Simulation summary

When an O atom (neighbours Ga at 1.83 Å (which has 4 O), In at 2.10 Å (4 O), In at 2.19 Å (4 O); 2.53 Å from the defect) at interstitial H (charge -1; as H on metal; nearest metals Ga at 1.7 Å, In at 2.0 Å, In at 2.7 Å, Ga at 3.1 Å and Ga at 3.1 Å) in a-InGaZnO$_{4}$ cooled at a rate of 270 × 10¹² K/s is calculated with HSE06 ΔSCF on r2SCAN geometries (remark: not checked against measurements; a learned potential made the glass; usually not the lowest form at this charge; without the cell's charged background, about 0.2 eV higher per unit of positive charge), the O 1s core-level shift (CLS) from the mean O binding energy in the pristine film is 0.08 eV.